* (11-20) trigonal GaBNP surface (space group P3m1, no. 156), 9.5 Å slab: LDA electron affinity χ 4.13 eV
* (010) orthorhombic MgCd2SSe2 surface (space group Imm2, no. 44), 12.6 Å slab: HSE12 electron affinity χ 3.92 eV
* (101) tetragonal Ca4InSb surface (space group P4/mmm, no. 123), 17.2 Å slab: r2SCAN electron affinity χ 2.31 eV
* (11-20) trigonal Na2SrO2 surface (space group P-3m1, no. 164), 5.6 Å slab: PBEsol electron affinity χ 1.97 eV
* monoclinic AsP (space group C2/m, no. 12), two-dimensional (2D) nanosheet, 1L: mBEEF electron affinity χ 3.99 eV
* (010) orthorhombic magnesium orthosilicate surface (space group Fddd, no. 70), 4.7 Å slab: r2SCAN+D3(BJ) electron affinity χ 3.25 eV
* (11-20) rhombohedral Ga4AlAs3Sb2 surface (space group R3m, no. 160), 4.1 Å slab: r2SCAN electron affinity χ 3.67 eV
* (110) monoclinic KCuH2 surface (space group C2/m, no. 12), 4.2 Å slab: HISS electron affinity χ 1.39 eV
* (11-20) rhombohedral BaSrCl4 surface (space group R-3m, no. 166), 10.0 Å slab: BLYP electron affinity χ 1.34 eV
* (001) monoclinic dicalcium silicate surface (space group C2/c, no. 15), 14.9 Å slab: HSE06 electron affinity χ 2.01 eV
* RbO4I (space group I41/a), (001) surface, 6.5 Å film: PBEsol electron affinity χ 4.96 eV
* (100) triclinic CsTiSeS2 surface (space group P-1, no. 2), 21.5 Å slab: HSEsol+SOC electron affinity χ 3.80 eV
* (100) orthorhombic CaMnOS surface (space group Cmc2_1, no. 36), 9.4 Å slab: LDA (remark: not the ground state) electron affinity χ 3.09 eV
* (100) tetragonal Cs2AuH5 surface (space group I4mm, no. 107), 12.4 Å slab: TASK electron affinity χ 0.30 eV
* (11-20) trigonal InAl3PAs3 surface (space group P3m1, no. 156), 6.1 Å slab: r2SCAN electron affinity χ 4.34 eV
* SnTe2 (space group Pa-3), (110) surface, 10.6 Å film: LDA electron affinity χ 3.97 eV
* (100) tetragonal LaInOSe2 surface (space group P4/nmm, no. 129), 4.1 Å slab: PBEsol+D3(BJ) electron affinity χ 3.44 eV
* (100) orthorhombic CaTiN2 surface (space group Pmmn, no. 59), 5.4 Å slab: optB88-vdW electron affinity χ 2.25 eV
* CaFAt (space group P4/nmm), sheet, 2 layers: r2SCAN+D4 electron affinity χ 2.18 eV
* triclinic Te2As2S (space group P-1, no. 2), two-dimensional (2D) nanosheet, number of layers: 2: HSE06+D3(BJ) electron affinity χ 4.93 eV
* (110) tetragonal GeSi2 surface (space group I4_1/amd, no. 141), 5.5-Å-thick slab passivated with hydrogen: PBEsol (remark: doubtful: the cells may differ in a second way, such as a distortion that only some of them made, so their differences needn't come from the stated change) electron affinity χ 3.45 eV
* (100) orthorhombic silver sulfide surface (space group P2_12_12_1, no. 19), 8.8 Å slab: HISS electron affinity χ 3.70 eV; vs measured: Ag2S (P21/c): electron affinity = 3.66 eV
* (010) orthorhombic CsRbPdSe2 surface (space group Imm2, no. 44), 7.6 Å slab: HSE06 electron affinity χ 2.26 eV
* (010) orthorhombic ScInN2 surface (space group Pmc2_1, no. 26), 12.2 Å slab: TASK electron affinity χ 2.93 eV